Within LAK on r2SCAN geometries, a Ga atom (bonded to 4 O; 3.14 Å from the defect) at interstitial H (charge -1; as H on metal; nearest metals Ga at 1.6 Å, Zn at 1.7 Å, Ga at 3.1 Å, Ga at 3.1 Å and Ga at 3.1 Å) in low-density a-InGaZnO4 model with ρ = 5.53 g·cm⁻³ (remark: such values missed their lab check; a learned potential made the glass; usually not the lowest form at this charge; the sign means little, as η is near 1) is found to have a C_Q(⁷¹Ga) of -15.7 MHz.